According to DFT (PBEsol), a sheet of HfSnSeS3 (remark: doubtful: it includes the strain energy of another functional's geometry) has a mixing enthalpy ΔH_mix with respect to HfSnS4 and HfSnSe4 in the same 2D structure of -5.815 meV per atom. According to DFT (PBEsol), a 2D sheet of HfSSe3Sn (remark: doubtful: it includes the strain energy of another functional's geometry) has a mixing enthalpy ΔH_mix with respect to HfSnS4 and HfSnSe4 in the same 2D structure of -4.841 meV per atom.